Computed values

Compound  Symmetry  Case  Method  Remark  Result
YCu2O4  I41/a  (110) surface, ending in O over Y, from the bulk band edges  r²SCAN  -  ionisation energy 5.22 eV
I2 O6 S1  No. 15  O-site vacancy, site 8f at 0.22 0.49 0.14  r2SCAN+rVV10 with HSE06 band edges  -  zero-phonon line for hole capture in charge state -1 2.10 eV; Franck-Condon shift dFC for capture of a hole by a center of charge -1 0.99 eV; mean energy of the phonons coupled to hole capture by a centre of charge -1 42 meV; classical energy barrier for hole capture by multiphonon emission at charge -1 0.31 eV; Eem (radiative h⁺ capture, initial charge -1) 1.11 eV; emission bandwidth at 300 K for hole capture by a center of charge -1 0.59 eV
ordered Mg₀.₇₅Zn₀.₂₅Te  No. 215  self-localized electron  r2SCAN+rVV10  no self-trapped carrier was found  E_trap 0.00 eV
Pt2 Y1  No. 227  (110) surface plane, outermost layer YPt, subsurface Pt  r²SCAN  -  work function Φ 3.27 eV